Crystal & Space group & Functional & Elastic tensor component C16 [GPa] \\
\hline
Ru4FeSr10O20 & I4/m, No. 87 & r2SCAN+U & 22.2 \\